Calculated properties

Crystal, Space group, Method, Result
Ge1 Ni4 Y1, Cmmm, DFT-r2SCAN, permittivity at 633 nm (ε1) -8.4; permittivity at 633 nm (ε2) 17
RbCr(SO4)2, P-3, r2SCAN+U shifted to the HSE06 gap, refractive index at 589 nm (across c) 1.66; refractive index at 589 nm (along c) 1.67
Hf2 Pd4 Sc1 Si4, Immm, DFT-r2SCAN, mean interband ε2 from 800 to 2500 nm 23
Ag1 P1 S3, P42/mnm, r2SCAN+rVV10, electron mass (in the ab plane) 3.8 m_e; electron mass (along c) 2.5 m_e
Ge1 H1 Ni2 Pu1, Cmcm, DFT-r2SCAN, net magnetic moment 0.00 μB/atom
Mg1 O6 Pb2 Re1, Fm-3m, DFT-r2SCAN, states at the Fermi level per eV per atom of its element (Pb 6s) 0.008; states at the Fermi level per eV per atom of its element (Pb 6p) 0.17; states at the Fermi level per eV per atom of its element (Re 5d) 1.76; states at the Fermi level per eV per atom of its element (O 2p) 0.17
Sc5NiPt4, P4/mmm, DFT-r2SCAN, bulk modulus 143 GPa
Ba1 Mg1 Se3 Sr1, Pnma, r2SCAN+rVV10, hole mass (along c) 0.73 m_e; hole mass (along a) 1.3 m_e; hole mass (along b) 6.3 m_e